formula & system & theory & remark & result \\
\hline
Rh/TaN/Rh trilayer of fcc Rh(111) and Ta-terminated rock-salt TaN(111), 3 atomic planes thick & films in order from the bottom, supercell of 4/3/4 surface cells, strained ≤ 0.1% to match, close-packed rows of each film at 30° then 30° to those of the film below, lower and upper leads as twin variants & r²SCAN + Landauer transport & this method missed its lab check on sharp joins of pure metals; an idealized interface; it has moments that may be an artifact & specific resistance 1.01 fΩ m²; average reflection probability R 69.2 %; Landauer conductance per unit cross-sectional area 0.6822 ×10¹⁵ S/m² \\
gaseous CrO2Cl & name: chlorodioxochromium & ωB97X-D3(BJ) & - & Cr Hirshfeld charge 0.77 e; per-atom O Hirshfeld charge -0.30 e; Cl Hirshfeld charge -0.18 e; Hirshfeld spin on Cr 1.15; Hirshfeld ρ$_{s}$ per O atom -0.07; Hirshfeld spin on Cl 0.00 \\
gas-phase dissociative ionization e⁻ + SiF3(acac) → SiF2(acac) + F⁺ + 2 e⁻ & acac: acetylacetonato & ωB97M-V//ωB97X-D3(BJ) & not checked against measurements & thermodynamic threshold (T = 0 K) 22.51 eV \\
Si(100)-(2×1):H with one H on each dimer atom & etch step (*Ge)2(*SiH)SiH + H(g) → (*Ge)(*SiH)SiH2 + *Ge• (H• breaking the Si-Ge back bond, from the Si side; Ge in place of two of the site's Si neighbours), 1.18 nm² supercell & r²SCAN+rVV10 & not checked against measurements & ΔE$_{rxn}$ (separated reactants → product) -1.16 eV \\